Simulation summary

transition-state theory on r2SCAN+rVV10 run on Cu2O(100) surface bearing 5.6 bridging OH groups per nm², representing the native oxide of copper, reaction O-H* + HfCl4 → O-HfCl3* + HCl at a full inhibitor layer of 3-hexyne (bound by hexyne + H* → C6H11*; 2.8 per nm²), 1.43 nm² cell, gas at 10 Pa (remark: not checked against measurements; a higher saddle may lie on the way; an unconfirmed saddle; the rate leaves out the wait in a deeper state, so may be far too fast; with estimated vibrations) finished: log10 of the net rate per site in s⁻¹ at 250 °C, ignoring competing reactions = 4.1
PBEsol at r2SCAN's lattice run on low quartz (silicon dioxide), defect pair of a substitutional C impurity at the Si site and a substitutional Al impurity at the Si site, charge -1, C1 symmetry finished: minimum C-O bond distance at the defect site = 1.327 Å
r2SCAN run on a-InGaZnO4 cooled at a rate of 3 × 10¹² K/s, O atom (bonded to 1 In, 1 Ga and 1 Zn; to 1 In, 1 Ga and 2 Zn without the defect; 2.25 Å from the defect) at an O vacancy (charge +2; the missing O was bonded to 1 In, 1 Ga and 2 Zn; nearest metals Zn at 2.2 Å, In at 2.5 Å, Ga at 2.7 Å, Zn at 3.0 Å and In at 3.5 Å) (remark: such values missed their lab check; a learned potential made the glass; includes a lasting rearrangement of the glass) finished: ¹⁷O QCC (C_Q) = -1.99 MHz, electric field gradient asymmetry parameter = 0.86
rev-vdW-DF2 run on scission of a ring bond in cyclo[CCCH(O)CHCH]*, yielding CHCHCCCHO*, on Mo(321) (remark: not checked against measurements) finished: ΔE_rxn (species adsorbed separately) = -0.41 eV
rev-vdW-DF2 + harmonic transition-state theory run on carbon diffusion from below toward the Ru(10-10) surface, 1.4 C atoms/nm², from its most stable site 2.15 to 4.3 Å deep to that up to 2.15 Å deep finished: log₁₀ k (T = 200 °C, k in s⁻¹) = -4.1, log₁₀ k (T = 300 °C, k in s⁻¹) = -1.1, log₁₀ k (T = 400 °C, k in s⁻¹) = 1.0
ωB97M-V//r2SCAN+rVV10 run on clean bixbyite In2O3(111), reaction In* + GeCl4(g) → [1 Ge in In's place, with 1 Cl adsorbed]* + InCl3(g) at a top In atom (originally bonded to 5 O), 1.78 nm² cell (remark: not checked against measurements) finished: conversion energy ΔE_conv = -0.97 eV
rev-vdW-DF2 run on reaction MoH2Cp2* → MoHCp2* + H* on Si-terminated tetragonal MoSi2(112) finished: r(Mo···H) of the scissile bond in the transition structure = 2.12 Å, rigid-slab imaginary frequency at the first-order saddle point, given as a positive number = 823 cm⁻¹, net charge on the adsorbate at the saddle point (Bader partitioning) = 0.08 e, zero-point energy correction to the forward activation energy = -0.08 eV
PBE0-D3(BJ) on r2SCAN+rVV10 geometries run on amorphous-phase Si3N4, one Kr atom, at one cell's bottleneck, in a ring of 5 Si and 5 N atoms, centred 1.04 Å from the nearest atom of the undisturbed glass, closest contact Kr to Si 2.20 Å (remark: not checked against measurements; a learned potential made the glass; bonds of the glass change) finished: permeation energy barrier ΔE_perm (top of the easiest pathway through the glass, with the free gas as zero) = 8.39 eV, energy barrier for diffusion along the easiest path through the glass (highest point minus lowest-energy site) = 6.50 eV